When CsO2Tl (R-3m) is calculated with SevenNet-0 (machine-learned potential) (remark: without LO-TO splitting), the top optical phonon is 363 cm-1.
We ran rVV10 on BrGa2IS2 (Pmm2) (remark: doubtful) and found that its hole mass (harmonic mean over directions) is 0.477 m_e.